With HSE, we obtain for Cd₄HgS₄Te in Imm2, no. 44 (+1% biaxial strain in the (001) plane) (remark: without LO-TO splitting) a highest phonon wavenumber at q = 0 (without LO–TO splitting) of 271 cm⁻¹.
With MACE-MPA-0+D3(BJ) (machine-learned potential), we obtain for Rb₂VF₄ in I4/mmm, no. 139 (-1% biaxial strain in the (001) plane) a Γ-point frequency of the computational cell's topmost phonon branch of 496.4 cm⁻¹, an E(ε) − E(0) of 1.313 meV/atom and a direction-averaged in-plane stress σ_ip (positive for tension) of -1.216 GPa.
Calculations on InGaAlP₃ in P3m1, no. 156 (+1.5% biaxial strain in the (0001) plane) with GGA-PBEsol yield a V/N of 22 A^3/atom.
Calculations on PbMgCd₂Zn₂Se₆ in Cm, no. 8 with HISS (remark: doubtful) yield a harmonic mean of the directional hole effective masses of 1.445 m_e.